Compound, Case, Functional, Remark, Carbon 1s ionisation energy referred to the adsorbate-free surface's vacuum level after calibration against a single measured line [eV]
(0001)-oriented crystalline SiO2 (α-quartz) with 9.7 geminal surface hydroxyls per nm², "C atom (bonded to 3 H and Ga; one of 3 alike) of intact adsorbed GaMe3, coverage 0.70 × 10¹⁴ cm⁻²", r2SCAN ΔSCF on r2SCAN+rVV10 geometries, "its lab check passed, but had no case like this", 288.71